Calculated properties

orthorhombic Dy-Ni-Ga compound DyNiGa4 in #63 | DFT-r2SCAN | width of the hyperbolic region: 0.00 eV | avg. Im ε_inter for λ from 800 to 2500 nm: 44
rhombohedral La-Ta-Ni compound LaTa2Ni9 in #166 | DFT-r2SCAN | width of the hyperbolic region: 0.00 eV | avg. Im ε_inter for λ from 800 to 2500 nm: 68